Computed values

Q: What does rev-vdW-DF2//r2SCAN+rVV10 give for the reaction H(surface) + HCl(g) → Cl(surface) + H2(g) on diamond(100)-(2×1), with one H on each dimer atom, after replacing 1.0 H per nm² by Cl (1.01 nm² cell) (remark: r2SCAN+rVV10 missed its lab check on metals)?
A: The mean energy change of the reaction on going from zero to this coverage is 0.52 eV.

Q: What does HSE06//r2SCAN+rVV10 give for the reaction O(surface) + 2 HF(g) → 2 F(surface) + H2O(g) on rearranged F-containing amorphous Al₂O₃ after replacement of 3.6 O/nm² with 2 F each (lateral cell area of 1.11 nm²) (remark: not checked against measurements; a rebuilt layer, which a real surface needn't reach; one patch of a glass that a learned potential made)?
A: The average reaction energy from 2.7 per nm² to this coverage is -0.85 eV.

Q: What does rev-vdW-DF2//r2SCAN+rVV10 give for the reaction HF(g) → HF(surface, split or whole) on HF-dosed hydroxylated m-ZrO₂(001), 7.5 bridging OH/nm² before dosing and 7.5 HF/nm² adsorbed (lateral cell area of 1.07 nm²) (remark: not checked against measurements; a rebuilt layer, which a real surface needn't reach)?
A: The mean energy change of the reaction on going from zero to this coverage is -1.30 eV and the average reaction energy from 5.6 per nm² to this coverage is -1.17 eV.

Q: What does RPBE//r2SCAN+rVV10 give for the reaction 2 N(surface) + 3 H2O(g) → 3 O(surface) + 2 NH3(g) on initially bare GaN(10-10), after replacing 2 N by 3 O at 3.0 places per nm² (lateral cell area of 0.99 nm²) (remark: not checked against measurements)?
A: The mean energy change of the reaction on going from zero to this coverage is -2.65 eV and the average reaction energy from 2.0 per nm² to this coverage is -2.35 eV.